formula; symmetry; method; transverse sound velocity v_t of the polycrystalline aggregate [km/s]; Debye characteristic temperature from elastic data [K]; observed
wurtzite AlN; P63mc; MEAM (force field); 4.640; 712.1; transverse speed of sound = 6.27 km/s (typical polycrystalline ceramic, density 3.23 g/cm3), Debye temperature = 950 K